{"compound": "CaLa₈Ir₄", "space_group": "I4/m, #87", "method": "r²SCAN", "ρ [g/cm3]": 8.56, "signed distance to the hull of all other phases (positive above) [meV per atom]": 100, "cohesive energy E_c [eV per atom]": 5.30, "electronic density of states at the Fermi level N(E_F) [per eV per atom]": 0.77}
{"compound": "NpNi₄Pt", "space_group": "F-43m, #216", "method": "r²SCAN", "ρ [g/cm3]": 13.60, "signed distance to the hull of all other phases (positive above) [meV per atom]": 41, "cohesive energy E_c [eV per atom]": 5.10, "electronic density of states at the Fermi level N(E_F) [per eV per atom]": 1.54}
{"compound": "Sc5Hf3N8", "space_group": "R-3m", "method": "r²SCAN", "ρ [g/cm3]": 7.93, "signed distance to the hull of all other phases (positive above) [meV per atom]": -6, "cohesive energy E_c [eV per atom]": 7.02, "electronic density of states at the Fermi level N(E_F) [per eV per atom]": 0.20}
{"compound": "Ti₄NbIn₃", "space_group": "P4/mmm, #123", "method": "r²SCAN", "ρ [g/cm3]": 7.05, "signed distance to the hull of all other phases (positive above) [meV per atom]": -11, "cohesive energy E_c [eV per atom]": 4.29, "electronic density of states at the Fermi level N(E_F) [per eV per atom]": 0.42}
{"compound": "Ca₂Pd₂Ge", "space_group": "Fdd2, #43", "method": "r²SCAN", "ρ [g/cm3]": 5.67, "signed distance to the hull of all other phases (positive above) [meV per atom]": -17, "cohesive energy E_c [eV per atom]": 4.07, "electronic density of states at the Fermi level N(E_F) [per eV per atom]": 0.23}
{"compound": "CaBiVO₅", "space_group": "Pbca, #61", "method": "r²SCAN+U", "ρ [g/cm3]": 5.31, "signed distance to the hull of all other phases (positive above) [meV per atom]": -37}
{"compound": "bixbyite-type Fe₂O₃", "lab value": "Fe2O3 (rhombohedral, R-3c): density 5.2749 g/cm³ (300 K)", "method": "r²SCAN+U", "ρ [g/cm3]": 5.07, "signed distance to the hull of all other phases (positive above) [meV per atom]": 39}
{"compound": "TmVO₃", "space_group": "Pnma, #62", "method": "r²SCAN", "ρ [g/cm3]": 8.16, "signed distance to the hull of all other phases (positive above) [meV per atom]": -26}
{"compound": "LiZrCu₄", "space_group": "F-43m, #216", "method": "r²SCAN", "ρ [g/cm3]": 7.08, "signed distance to the hull of all other phases (positive above) [meV per atom]": 36, "cohesive energy E_c [eV per atom]": 3.91, "electronic density of states at the Fermi level N(E_F) [per eV per atom]": 0.60}
{"compound": "CaU₂O₆", "space_group": "P-3m1, #164", "method": "r²SCAN", "ρ [g/cm3]": 8.64, "signed distance to the hull of all other phases (positive above) [meV per atom]": 14, "cohesive energy E_c [eV per atom]": 6.90}
{"compound": "Tm₄Zr₃O₁₂", "space_group": "P-1, #2", "method": "r²SCAN+rVV10", "ρ [g/cm3]": 7.88, "signed distance to the hull of all other phases (positive above) [meV per atom]": -31}
{"compound": "HoThCo₄", "space_group": "Pmmm, #47", "method": "r²SCAN", "ρ [g/cm3]": 9.74, "signed distance to the hull of all other phases (positive above) [meV per atom]": 38, "electronic density of states at the Fermi level N(E_F) [per eV per atom]": 0.56}
{"compound": "Y₂NS", "space_group": "R-3m, #166", "method": "r²SCAN", "ρ [g/cm3]": 5.24, "signed distance to the hull of all other phases (positive above) [meV per atom]": 9, "cohesive energy E_c [eV per atom]": 6.10, "electronic density of states at the Fermi level N(E_F) [per eV per atom]": 0.31}
{"compound": "KCu4S4", "space_group": "P-3m1", "method": "r²SCAN", "ρ [g/cm3]": 4.33, "signed distance to the hull of all other phases (positive above) [meV per atom]": 29, "cohesive energy E_c [eV per atom]": 3.63, "electronic density of states at the Fermi level N(E_F) [per eV per atom]": 0.25}
{"compound": "WAl₃₅As₁₈P₁₈", "space_group": "Pm, #6", "method": "r²SCANh", "ρ [g/cm3]": 3.24, "signed distance to the hull of all other phases (positive above) [meV per atom]": 57}
{"compound": "CdIn4Sb4Se", "space_group": "Cm", "method": "r²SCAN+rVV10", "ρ [g/cm3]": 5.65, "signed distance to the hull of all other phases (positive above) [meV per atom]": 24, "cohesive energy E_c [eV per atom]": 2.86}
{"compound": "Sr₂CdTeO₆", "space_group": "Fm-3m, #225", "method": "r²SCAN+rVV10", "ρ [g/cm3]": 6.18, "signed distance to the hull of all other phases (positive above) [meV per atom]": 59, "cohesive energy E_c [eV per atom]": 4.67}
{"compound": "Ni₃RhSi₈", "space_group": "Pm-3m, #221", "method": "r²SCAN", "ρ [g/cm3]": 5.18, "signed distance to the hull of all other phases (positive above) [meV per atom]": -3, "cohesive energy E_c [eV per atom]": 5.13, "electronic density of states at the Fermi level N(E_F) [per eV per atom]": 0.17}
{"compound": "wolframite-type MgMoO₄", "method": "r²SCAN", "ρ [g/cm3]": 4.70, "signed distance to the hull of all other phases (positive above) [meV per atom]": -41, "cohesive energy E_c [eV per atom]": 5.59}
{"compound": "ZrSiPo", "space_group": "P4/nmm", "method": "r²SCAN", "ρ [g/cm3]": 7.33, "signed distance to the hull of all other phases (positive above) [meV per atom]": 1, "cohesive energy E_c [eV per atom]": 4.89, "electronic density of states at the Fermi level N(E_F) [per eV per atom]": 0.26}
{"compound": "NaMnAsO₄", "space_group": "Pnma, #62", "method": "r²SCAN+rVV10", "ρ [g/cm3]": 4.11, "signed distance to the hull of all other phases (positive above) [meV per atom]": -5, "cohesive energy E_c [eV per atom]": 4.57}
{"compound": "Pt₃Ge", "space_group": "I4/mcm, #140", "method": "PBEsol", "ρ [g/cm3]": 18.17, "signed distance to the hull of all other phases (positive above) [meV per atom]": -34, "electronic density of states at the Fermi level N(E_F) [per eV per atom]": 0.20}
{"compound": "Hg₅TeSe₄", "space_group": "I-4m2, #119", "method": "r²SCAN", "ρ [g/cm3]": 7.83, "signed distance to the hull of all other phases (positive above) [meV per atom]": 10, "cohesive energy E_c [eV per atom]": 1.71, "electronic density of states at the Fermi level N(E_F) [per eV per atom]": 0.01}
{"compound": "Rb₃LaSb₂O₆", "space_group": "P-3m1, #164", "method": "r²SCAN", "ρ [g/cm3]": 4.74, "signed distance to the hull of all other phases (positive above) [meV per atom]": -57, "cohesive energy E_c [eV per atom]": 4.50}